Computed values

Crystal, Symmetry, System, Theory, Strain-induced change in total energy [meV per atom], "Uniaxial stress (+ tensile, − compressive) [GPa]"
monoclinic CuAl2S3I, Cm, +1.5% uniaxial strain along [100], r²SCAN, 1.274, 1.215